Calculated properties

Q: What does r2SCAN+rVV10 give for the reaction HfCl4 → HfCl3* + Cl* at a full inhibitor layer of thiophene (bound by thiophene → C4H4S*; 2.5 per nm²) on clean Ru(0001) surface (1.57 nm² cell) (remark: not checked against measurements; an unconfirmed saddle)?
A: The saddle-point energy relative to the isolated reactants is -0.99 eV, the energy barrier with respect to the adsorbed state is 0.12 eV and the shift of the transition-state energy by the inhibitor, inhibited less uninhibited surface, each at its best site is 1.83 eV.

Q: What does rev-vdW-DF2//r2SCAN+rVV10 give for the reaction [C6H6N]* + Ru(tmm)(CO)3 → [C6H6N]Ru(tmm)(CO)2* + CO (Ru(tmm)(CO)3 = tricarbonyl(trimethylenemethane)ruthenium) at a full inhibitor layer of aniline (bound by aniline + OH* → C6H6N* + H2O; 4.5 per nm²) on amorphous Al₂O₃ with 7.2 OH/nm² (1.11 nm² cell) (remark: not checked against measurements; from a constrained structure, not a true saddle; one patch of a glass that a learned potential made; the slab has a lower form)?
A: The saddle-point energy relative to the isolated reactants is 6.84 eV and the energy barrier with respect to the adsorbed state is 7.25 eV.